Computed values

Heusler MgNi2In (Fm-3m), Sn substituting for Mg, 1 in 8
functional: DFT (PBEsol)
remark: doubtful
substitution energy E_sub: -0.03 eV

MgYbGa4 (P-6m2), Ca incorporated on the Yb sublattice, 1 in 6
functional: DFT (r2SCAN)
remark: doubtful
substitution energy E_sub: 0.35 eV

orthorhombic BeSiN2 (Pna21), vanadium incorporated on the Si sublattice, 1 in 8
functional: DFT (r2SCAN)
substitution energy E_sub: 2.08 eV

TiNi2Si6 (P-3m1), Hf incorporated on the Ti sublattice, 1 in 4
functional: r²SCAN+SOC
substitution energy E_sub: 0.08 eV